Computed values

## Ti₂MnRbO₆ (space group C2/m)
r2SCAN+U+rVV10 results
mass density: 4.04 g/cm3
energy above the convex hull of competing phases: 12 meV per atom

## Na3Cr4O12 (space group R3)
r2SCAN meta-GGA results
mass density: 2.69 g/cm3
energy above the convex hull of competing phases: 32 meV per atom
cohesive energy per atom: 4.70 eV per atom

## Bi2Te3 (space group Pnma)
DFT (PBE) results
mass density: 7.02 g/cm3
energy above the convex hull of competing phases: 48 meV per atom
cohesive energy per atom: 2.65 eV per atom
lab value: Bi2Te3 (R-3m): density 7.5 g/cm³ (solid at its melting point), cohesive energy 2.34 eV per atom (heats of formation)

## VF3 (space group Fd-3m)
r2SCAN+U+rVV10 results
mass density: 2.60 g/cm3
energy above the convex hull of competing phases: 38 meV per atom
lab value: VF3 (R-3c): density 3.36 g/cm³ (293 K, pyknometry)

## Mn₂ZnCs₂Te₄ (space group P4₂/nnm)
r2SCAN+rVV10 results
mass density: 5.10 g/cm3
energy above the convex hull of competing phases: 23 meV per atom
cohesive energy per atom: 3.14 eV per atom

## TcWNa₂O₆ (space group R3)
r2SCAN+rVV10 results
mass density: 5.70 g/cm3
energy above the convex hull of competing phases: 78 meV per atom
cohesive energy per atom: 5.53 eV per atom

## Bi₂Pt₂Li₄Na (space group P3m1)
r2SCAN meta-GGA results
mass density: 8.81 g/cm3
cohesive energy per atom: 3.08 eV per atom
density of states at the Fermi level: 0.186 per eV per atom

## TiRa₂O₄ (space group C2/m)
r2SCAN meta-GGA results
mass density: 7.05 g/cm3
energy above the convex hull of competing phases: 21 meV per atom
cohesive energy per atom: 5.88 eV per atom

## MnTeO4 (space group I41md)
r2SCAN+U results
mass density: 5.81 g/cm3
energy above the convex hull of competing phases: 69 meV per atom
density of states at the Fermi level: 0.21 per eV per atom

## Be₂Co (space group I4/mmm)
DFT (PBE) results
mass density: 5.04 g/cm3
energy above the convex hull of competing phases: 1 meV per atom
cohesive energy per atom: 4.43 eV per atom
density of states at the Fermi level: 0.32 per eV per atom

## TiSrBaO₄ (space group Cmcm)
r2SCAN meta-GGA results
mass density: 4.60 g/cm3
cohesive energy per atom: 6.12 eV per atom

## Ir₃Y₂Si₅ (space group Ibam)
r2SCAN meta-GGA results
mass density: 9.01 g/cm3
energy above the convex hull of competing phases: -42 meV per atom
cohesive energy per atom: 6.34 eV per atom
density of states at the Fermi level: 0.33 per eV per atom

## RhTe2 (space group Pa-3)
DFT (PBE) results
mass density: 8.55 g/cm3
energy above the convex hull of competing phases: 26 meV per atom
cohesive energy per atom: 3.91 eV per atom
density of states at the Fermi level: 0.71 per eV per atom
lab value: density 8.84 g/cm³ (pyrite, polycrystal)

## Sn₂Na₅ (space group R3̄m)
r2SCAN meta-GGA results
mass density: 3.11 g/cm3
energy above the convex hull of competing phases: -1 meV per atom
cohesive energy per atom: 1.94 eV per atom
density of states at the Fermi level: 0.25 per eV per atom

## C₄N₅S₃Cl₃ (space group P2₁/m)
r2SCAN+D4 results
mass density: 2.08 g/cm3
energy above the convex hull of competing phases: 256 meV per atom

## La₄C (space group P3̄1m)
r2SCAN meta-GGA results
mass density: 5.79 g/cm3
cohesive energy per atom: 4.73 eV per atom